DFT results

- RbTaTeO6 (Imma): r2SCAN meta-GGA bulk elastic modulus 129 GPa
- NaInSi (F4̄3m, No. 216), temperature: 300: Boltzmann equation in PET-MAD, on a structure that the potential relaxed and DFT didn't relative coherence contribution to the lattice thermal conductivity at 300 K (BTE, machine-learned potential) 1.32 %, relative contribution of four-phonon processes to the scattering of heat-carrying modes at 300 K, from the Boltzmann transport equation with a machine-learned potential 6.5 %, phonon mean free path at 50% cumulative lattice thermal conductivity at 300 K (BTE, machine-learning potential) 43.6 nm, lattice thermal conductivity along the a axis at 300 K from the Boltzmann transport equation with a machine learning interatomic potential 4.30 W m⁻¹ K⁻¹, b-axis lattice thermal conductivity at 300 K (machine-learned interatomic potential, phonon BTE) 4.30 W m⁻¹ K⁻¹, lattice thermal conductivity along [001] at 300 K obtained by solving the BTE with MLIP force constants 4.30 W m⁻¹ K⁻¹
- Lu₂Sc₆MgIr₉ (R3̄, No. 148): r2SCAN meta-GGA room-temperature resistivity 3 μΩ-cm
- Ag₄Mn₃O₈ (R32, No. 155): r²SCAN+U crystal density 6.81 g/cm^3, energy relative to competing phases -31 meV atom⁻¹
- Rb₂GeSbOS₃I (P2₁, No. 4): r²SCAN+rVV10 magnetic moment 0.0 μB per atom
- LaFe₆Pd₂TlSb₂₄ (R3̄, No. 148), temperature: 300: r2SCAN meta-GGA highest principal lattice thermal conductivity (LTC) at 300 K from an r2SCAN phonon BTE calculation 2.33 W m⁻¹ K⁻¹, isotope-pure κph at T = 300 K, averaged over directions (BTE, r2SCAN) 2.33 W m⁻¹ K⁻¹, 4-phonon to total scattering rate ratio for heat-carrying modes (phonon BTE, r2SCAN, 300 K) 10.7 %, mean free path above which phonons carry half of the heat at 300 K (Boltzmann transport, r²SCAN) 39.6 nm, lattice thermal conductivity along the a axis at 300 K from the Boltzmann transport equation with r2SCAN 2.31 W m⁻¹ K⁻¹, phonon thermal conductivity along b at 300 K from r²SCAN Boltzmann transport calculations 2.31 W m⁻¹ K⁻¹
- Li2BeSnTe4 (Pc): Meep, on r²SCAN+rVV10 with the gap of HSE06 wire-grid polarisation extinction ratio for 248 nm light 48.8 dB, optical transmission through the wire-grid polarizer (WGP) at 248 nm 41 %
- SnSb (P63/mmc): r²SCAN+rVV10 bulk elastic modulus 28 GPa